hydroxylated monoclinic (-111) HfO2 with surface densities of 2.3 × 10¹⁴ cm⁻² terminal OH, 2.3 × 10¹⁴ cm⁻² bridging OH and 2.3 × 10¹⁴ cm⁻² H2O, surface O atom (bonded to O and 3 Hf; 2.5 Å below the adsorbate-free surface's top heavy atom; one of 2 alike) beside reacted XeF2 (split into Xe (with no bond to the surface) and 2 × F (on Hf)), coverage 0.76 per nm²
functional: r²SCAN on r²SCAN+rVV10 geometries
remark: other products may be lower; less sure, as electrons probably drifted into a level that the hole pulls down
atoms-in-molecules (AIM) charge on O with the core vacancy present and its charge counted: -0.42 e

Si(100)-(2×1), with one Br on each dimer atom, one impact of a neutral 15 eV Ar atom, incident along the normal, aimed at a point 0.1 Å from the middle of the widest gap between the top atoms, on a line that passes 1.90 Å from Si 1.2 Å below the top and 0.15 Å from Si 2.5 Å below the top, slab at 0 K
functional: r²SCAN molecular dynamics
remark: not checked against measurements; one trajectory, not a mean
θf (scattered Ar, from normal): 4 °
angle between the incoming and outgoing velocity vectors of the reflected argon: 176 °

h-boron nitride (P6_3/mmc), Si-vacancy pair (Si_B–V_B), at the measured lattice, charge -2
functional: DFT (r2SCAN)
remark: such values missed their lab check, which had only other elements
B 1s EB(defective) − EB(pristine) in the initial-state picture for an atom 1.8 Å from the defect centre: -1.26 eV
B 1s EB(defective) − EB(pristine) in the initial-state picture for an atom 2.2 Å from the defect centre: -0.79 eV
B 1s EB(defective) − EB(pristine) in the initial-state picture for an atom 2.7 Å from the defect centre: -2.74 eV
B 1s EB(defective) − EB(pristine) in the initial-state picture for an atom 3.1 Å from the defect centre: -1.51 eV
B 1s EB(defective) − EB(pristine) in the initial-state picture for an atom 3.6 Å from the defect centre: -2.65 eV
B 1s EB(defective) − EB(pristine) in the initial-state picture for an atom 3.8 Å from the defect centre: -1.62 eV

gaseous Sr(OH)2, name: dihydroxostrontium
functional: binary-encounter-Bethe (BEB) theory on G0W0 levels//ωB97X-D3(BJ)
remark: not checked against measurements
total ionisation cross section σ_ion for 10 eV electrons: 0.174 Å²
total ionisation cross section σ_ion for 12 eV electrons: 1.02 Å²
total ionisation cross section σ_ion for 15 eV electrons: 2.27 Å²
total ionisation cross section σ_ion for 20 eV electrons: 4.15 Å²
total ionisation cross section σ_ion for 30 eV electrons: 6.41 Å²
total ionisation cross section σ_ion for 50 eV electrons: 8.24 Å²

added Mg atom in a-SiCN:H (H content 21 at.%), charge +2, Fermi level at mid-gap, mean over cells' lowest sites
functional: r²SCAN+rVV10 on r²SCAN geometries
remark: not checked against measurements; the glass is a bond-switching model; the guest binds to a flaw of the glass in some cells
solution energy with respect to elemental bulk Mg: -0.43 eV
dissolution energy with respect to a free Mg atom: -2.25 eV

α-cristobalite SiO2(101) slab with 4.9 single Si–OH groups per square nanometer of surface, reaction La-O-H* + InMe3 → La-O-InMe2* + CH4 (next cycle's ligand exchange; following O-H* + LaCp3 → O-La(C5H5)2* + CpH and then O-La(C5H5)2* + H2O → O-La(C5H5)(OH)* + CpH and then O-La(C5H5)(OH)* + H2O → O-La(OH)2* + CpH; the grafted La is bonded to two O and two OH of the surface), 1.63 nm² cell
functional: transition-state theory on HSE06-D3(BJ)//r²SCAN+rVV10
remark: r2SCAN+rVV10 missed its lab check on barriers; a higher saddle may lie on the way; the reference surface relaxed to a lower form; the starting fragment isn't quite the equation's
log10 of the reaction rate per free site (s⁻¹) from the gas phase at 1 Torr and 300 °C: 2.5
log10 of the reaction rate per free site (s⁻¹) from the gas phase at 1 Torr and 400 °C: 2.2
base-10 log of the elementary-step rate constant, in s⁻¹, from the adsorbed initial state at 100 °C: 0.2
base-10 log of the elementary-step rate constant, in s⁻¹, from the adsorbed initial state at 200 °C: 2.6
base-10 log of the elementary-step rate constant, in s⁻¹, from the adsorbed initial state at 300 °C: 4.1
base-10 log of the elementary-step rate constant, in s⁻¹, from the adsorbed initial state at 400 °C: 5.2

ferroelectric Pca21-phase ZrO2 with uncompensated V_O (3.12% of O sites), (111) film at +2% biaxial strain, Zr32O62 cell, uniform polarization reversal with oxygen crossing the cation planes, through Pbcm
functional: r²SCAN+rVV10
remark: this method missed its lab check; real films switch at far lower fields
ideal coercive field from the steepest point of the switching energy profile, forward: 14.1 MV/cm
intrinsic coercive field from the maximum slope of the switching path, backward: 13.8 MV/cm

bare aluminum (111) substrate, gain peak (mostly the C-H stretch of CH bonded to two C and Ru) in the infrared difference spectrum (after less before, reacting groups only, field normal to the surface, 20 cm-1 line width) of the step RuCp2 → Ru(C5H5)* + C5H5*, 1.1 nm² cell
functional: r²SCAN+rVV10
remark: not checked against measurements; the product may have lower forms
integrated absorption intensity A gained per cell, as for one IR line of equal height: 2.8 km/mol

a free-standing (110) film of 6 cation layers cut from rutile (P42/mnm) TiO2, 2×1 cell, bare, doped with 1 N for O and 1 F for O per 38 Å² cell, dopants in the second cation layer
functional: PBEsol on r²SCAN+rVV10 geometries
remark: not checked against measurements
N solution energy with HF and NH3 as sources and H2O as sink: 1.509 eV per N
change in vacuum-level discontinuity on dopant incorporation (surface near the dopants minus remote surface): 0.00 eV

nickel monoaluminide (Pm-3m), Al-site Cd (Cd_Al)
functional: DFT (r2SCAN)
remark: not checked against measurements
dissolution energy of Cd with elemental bulk Cd and Al as reference states: 1.88 eV

hydrogen in-diffusion at the stepped Ir(211) surface, the most weakly bound atom of an adsorbed layer of 15.1 H atoms/nm² (11 per cell), with the others left on the surface, from its most stable site on the surface to that up to 2.15 Å deep
functional: RPBE on rescaled rev-vdW-DF2 geometries
remark: not checked against measurements; a lower route may have been missed
overall barrier height excluding zero-point energy: 1.25 eV

beta-Ga2O3 (C2/m), Li on Ga's site next to a vacancy of O, on the Ga site with 4 O neighbours at a mean 1.84 Å and the O site with 3 Ga neighbours at a mean 1.91 Å, net spin 1 μB at charge +1 and 0 μB at charge 0
functional: DFT (r2SCAN)
remark: such energies were too low in their lab check
vertical transition energy for radiative electron capture, initial charge state +1: 1.64 eV